{"compound": "Mo2 O8 Zr1", "space_group": "No. 31", "method": "r2SCAN", "magnetic moment [Bohr magnetons per atom]": 0.0}
{"compound": "Ca4Nb2O9", "space_group": "P21/c", "method": "r2SCAN", "bulk modulus B0 [GPa]": 136}
{"compound": "Hf1 O5 Sc2(100) slab", "space_group": "No. 15", "method": "r2SCAN", "E_surf [J/m^2]": 1.4}
{"compound": "Mg7RuMo16O56", "space_group": "P1", "system": "gap: HSE06, wavelength: 589, thickness: 500", "method": "r²SCAN with independent particles and HSE06's gap", "spread in the absorption edge across light polarizations [eV]": 0.18, "optical absorption coefficient α at 589 nm [per μm]": 0.00, "maximum theoretical power conversion efficiency (PCE) of a solar absorber layer 500 nm thick [%]": 13.1, "electronic contribution to the relative permittivity at the independent-particle level": 3.89}